compound; symmetry; case; method; remark; result
LuNi2Si2; I4/mmm; -3% biaxial strain parallel to (001), zero out-of-plane strain; DFT-r2SCAN; -; "density of states within about 0.2 eV of the Fermi level 0.607 states/eV per atom; energy relative to the unstrained cell 28.98 meV/atom; mean in-plane stress, positive in tension -11.19 GPa"
Hf2CS MAX phase; P63/mmc; -; DFT-PBE; -; density of states within about 0.2 eV of the Fermi level 0.156 states/eV per atom
Sc3B2N5; I4/mmm; -; DFT-PBEsol; -; density of states within about 0.2 eV of the Fermi level 0.206 states/eV per atom
TaNbCN; P-6m2; (0001) in-plane biaxial strain of -1%; DFT (LDA); -; density of states within about 0.2 eV of the Fermi level 0.479 states/eV per atom
Mo; -; -; rSCAN; -; "density of states within about 0.2 eV of the Fermi level 0.580 states/eV per atom; mean Fermi velocity 8.216 10⁵ m/s"
WSiC2; P3m1; -; LAK; -; density of states within about 0.2 eV of the Fermi level 0.337 states/eV per atom
Ag6InSn; Pmm2; +1.5% biaxial strain parallel to (100), zero out-of-plane strain; DFT-PBEsol; -; density of states within about 0.2 eV of the Fermi level 0.312 states/eV per atom
TaNi3Cu3Ga; Pmmm; external pressure of 4 GPa; AM05; -; density of states within about 0.2 eV of the Fermi level 0.917 states/eV per atom
bcc Sb; -; -; PBE+SOC; -; density of states within about 0.2 eV of the Fermi level 0.636 states/eV per atom
SrTiNi2Zn; Amm2; +2% biaxial strain parallel to (001), zero out-of-plane strain; DFT-r2SCAN; -; "density of states within about 0.2 eV of the Fermi level 0.828 states/eV per atom; energy relative to the unstrained cell 4.131 meV/atom; mean in-plane stress, positive in tension 2.027 GPa"
SnSeTe; P3m1; (0001) in-plane biaxial strain of -2%; DFT (LDA); -; "density of states within about 0.2 eV of the Fermi level 0.483 states/eV per atom; mean Fermi velocity 5.904 10⁵ m/s"
In2AsN; P-4m2; -; PBE+D3(BJ); doubtful; density of states within about 0.2 eV of the Fermi level 0.125 states/eV per atom
FeCo2; C2/m; -; DFT-PBE; -; "density of states within about 0.2 eV of the Fermi level 0.883 states/eV per atom; spin polarisation near the Fermi level -49.50 %; largest spin moment on one atom 2.497 μB"
MnPd2As; Fm-3m; -; PBE+D2; -; "density of states within about 0.2 eV of the Fermi level 0.371 states/eV per atom; mean Fermi velocity 5.663 10⁵ m/s; spin polarisation near the Fermi level 10.12 %; largest spin moment on one atom 3.886 μB"
TaNbNi2Al4; Cm; external pressure of 10 GPa; WC; -; density of states within about 0.2 eV of the Fermi level 0.745 states/eV per atom
PtCuAl4; Cmmm; -; LAK; -; density of states within about 0.2 eV of the Fermi level 0.307 states/eV per atom